Computed values

β-cristobalite SiO2 (I-42d) (+0.5% biaxial strain parallel to (001)) was studied in GGA-PBE, where its cell length a equals 5.067 Å, its unit-cell parameter c equals 7.369 Å, its density equals 2.110 g/cc, its mean NN distance equals 1.626 Å, its minimum first-shell coordination distance d_min of Si equals 1.626 Å and its longest Si–X distance (X = first-shell neighbor) equals 1.626 Å. In the lab, unstrained SiO2 (amorphous, fused quartz) shows a density of 2200 kg/m³ (298 K). In the lab, unstrained SiO2 (β-cristobalite, I-42d) shows a = 5.07, c = 7.17 Å.